Computed values

The initial uptake of TaCl5 after the inhibitor aniline (100 Pa; a layer with a one-molecule gap in each cell wherever it stays) on pair of bare Cu(111) and, as its reference, amorphous SiO₂ with 4.1 OH/nm² (precursor gas at 10 Pa) was studied in transition-state theory on r2SCAN+rVV10 (no better than guessing on published processes) (remark: this method missed its lab check on sticking probabilities; first steps on ideal surfaces, not a film's selectivity; one patch of a glass that a learned potential made; the limits are for a further step that takes 1 s or no time; the slab has a lower form; this approach missed its lab check on selectivity), where its lower limit of log10 of the uptake rate on Cu(111) over that on SiO2 (250 °C) equals -29.5, its lower limit of log10 of the uptake rate on Cu(111) over that on SiO2 (400 °C) equals -2.0, its lower limit of log10 of the uptake rate on Cu(111) over that on SiO2 (550 °C) equals -4.4, its upper limit of log10 of the uptake rate on Cu(111) over that on SiO2 (250 °C) equals -17.7, its upper limit of log10 of the uptake rate on Cu(111) over that on SiO2 (400 °C) equals 0.2 and its upper limit of log10 of the uptake rate on Cu(111) over that on SiO2 (550 °C) equals 0.4.